Calculated properties

Task: estimate the HSE06 result for tetragonal YGeS(100) (space group I4/mmm, no. 139) (d_slab = 5.6 Å) (remark: doubtful).
Answer: DOS within ~0.2 eV of EF 0.275 states/eV per atom

Task: estimate the PBEsol result for the (100) surface of SrLa2Sn2 (space group P4/mbm) (4.5 Å film).
Answer: DOS within ~0.2 eV of EF 1.322 states/eV per atom

Task: estimate the mBEEF result for trigonal HgAsP(112̄0) (space group P3m1, no. 156) (d_slab = 10.5 Å).
Answer: DOS within ~0.2 eV of EF 0.114 states/eV per atom

Q: What does r2SCAN give for orthorhombic Rh₅Ge₃(100) (space group Pbam, no. 55) (d_slab = 13.5 Å)?
A: The DOS within ~0.2 eV of EF is 0.619 states/eV per atom.

Q: What does PBEsol give for tetragonal NbRu₃(100) (space group I4/mmm, no. 139) (d_slab = 5.8 Å)?
A: The DOS within ~0.2 eV of EF is 1.386 states/eV per atom.

Q: What does MS-PBEl give for the (100) surface of Rh3GeBi2 (space group Cmc21) (11.6 Å film)?
A: The DOS within ~0.2 eV of EF is 0.656 states/eV per atom.

Task: estimate the r2SCAN+SOC result for tetragonal RhCu₄Zn₅(101) (space group P4/mmm, no. 123) (d_slab = 5.8 Å).
Answer: DOS within ~0.2 eV of EF 0.393 states/eV per atom

Q: What does r2SCAN+rVV10 give for VRh (space group P4/mmm)?
A: The DOS within ~0.2 eV of EF is 1.015 states/eV per atom and the mean Fermi velocity ⟨vF⟩ is 4.659 10⁵ m/s.